First-principles data

Calculations on Y$_{4}$NiPd (C2/c) with DFT-r2SCAN yield an ω$_{p}$ of 2.15 eV, an rms Fermi velocity ⟨v_F²⟩^(1/2) of 2.08 ×10⁵ m/s, a figure of merit ρ$_{0λ}$ of 24.2 ×10⁻¹⁶ Ω m², a minimum unscreened plasma frequency of 1.87 eV, a largest intraband plasma frequency of 2.45 eV and an electrical resistivity times electron mean free path (ρ·λ) for transport along the best axis of 18.6 ×10⁻¹⁶ Ω m². Calculations on CaSc$_{2}$Ag$_{3}$ (P4/mmm) with DFT-r2SCAN yield a volume of 21.4 Å³ per atom.